First-principles data

* Mo on Ta's site in amorphous Ta50C25N25, mean over sites: RPBE on r2SCAN geometries (remark: not checked against measurements; a learned potential made the glass; the electronic state varies in some hops; sites were chosen for an easy hop of the host's atom) Em (hop into adjacent Ta vacancy) 1.15 eV, ΔQ relative to Ta self-diffusion (ΔEm − Eb, vacancy mechanism, Eb > 0 for attraction) 0.05 eV
* tungsten in place of an tantalum atom in amorphous Ta₃₆Si₁₄N₅₀, site average: r2SCAN (remark: not checked against measurements; a learned potential made the glass; only 1 site gave a value; sites were chosen for an easy hop of the host's atom) Em (hop into adjacent Ta vacancy) 1.71 eV
* rhodium in place of an tantalum atom in amorphous TaN, site average: RPBE on r2SCAN geometries (remark: not checked against measurements; a learned potential made the glass; sites were chosen for an easy hop of the host's atom) Em (hop into adjacent Ta vacancy) 0.29 eV
* lanthanum in place of an tantalum atom in amorphous Ta₅₀Si₂₀N₃₀, site average: r2SCAN (remark: not checked against measurements; a learned potential made the glass; some hops end in hardly any well; only 1 site gave a value; sites were chosen for an easy hop of the host's atom) Em (hop into adjacent Ta vacancy) 1.01 eV, ΔQ relative to Ta self-diffusion (ΔEm − Eb, vacancy mechanism, Eb > 0 for attraction) -1.97 eV
* magnesium in place of an tantalum atom in amorphous TaC, site average: PBEsol on r2SCAN geometries (remark: not checked against measurements; a learned potential made the glass; other atoms move most in some hops; some hops don't start from their lowest state; only 2 sites gave a value; sites were chosen for an easy hop of the host's atom) Em (hop into adjacent Ta vacancy) 0.84 eV, ΔQ relative to Ta self-diffusion (ΔEm − Eb, vacancy mechanism, Eb > 0 for attraction) -0.70 eV
* indium in place of an tantalum atom in amorphous Ta₅₀Si₂₀N₃₀, site average: RPBE on r2SCAN geometries (remark: not checked against measurements; a learned potential made the glass; some hops end in hardly any well; sites were chosen for an easy hop of the host's atom) Em (hop into adjacent Ta vacancy) 0.60 eV, ΔQ relative to Ta self-diffusion (ΔEm − Eb, vacancy mechanism, Eb > 0 for attraction) -1.57 eV
* iridium in place of an tantalum atom in amorphous TaC, site average: PBEsol on r2SCAN geometries (remark: not checked against measurements; a learned potential made the glass; some hops don't start from their lowest state; sites were chosen for an easy hop of the host's atom) Em (hop into adjacent Ta vacancy) 0.72 eV
* Sn on Ta's site in amorphous TaC, mean over sites: r2SCAN (remark: not checked against measurements; a learned potential made the glass; some hops don't start from their lowest state; other atoms move most in some hops; some hops end in hardly any well; only 2 sites gave a value; sites were chosen for an easy hop of the host's atom) Em (hop into adjacent Ta vacancy) 0.96 eV, ΔQ relative to Ta self-diffusion (ΔEm − Eb, vacancy mechanism, Eb > 0 for attraction) -1.42 eV
* ruthenium in place of an tantalum atom in amorphous Ta₃₆Si₁₄N₅₀, site average: r2SCAN (remark: not checked against measurements; a learned potential made the glass; only 1 site gave a value; sites were chosen for an easy hop of the host's atom) Em (hop into adjacent Ta vacancy) 1.29 eV
* iridium in place of an tantalum atom in amorphous Ru₃₇Ta₃₇N₂₆, site average: RPBE on r2SCAN geometries (remark: not checked against measurements; a learned potential made the glass; only 2 sites gave a value; sites were chosen for an easy hop of the host's atom) Em (hop into adjacent Ta vacancy) 0.67 eV
* sodium in place of an tantalum atom in amorphous Ta₅₀N₃₂O₁₈, site average: PBEsol on r2SCAN geometries (remark: not checked against measurements; a learned potential made the glass; other atoms move most in some hops; some hops don't start from their lowest state; sites were chosen for an easy hop of the host's atom) Em (hop into adjacent Ta vacancy) 0.31 eV, ΔQ relative to Ta self-diffusion (ΔEm − Eb, vacancy mechanism, Eb > 0 for attraction) -1.60 eV
* Cu on Ta's site in amorphous Ta39Al14N47, mean over sites: r2SCAN (remark: not checked against measurements; a learned potential made the glass; sites were chosen for an easy hop of the host's atom) Em (hop into adjacent Ta vacancy) 0.32 eV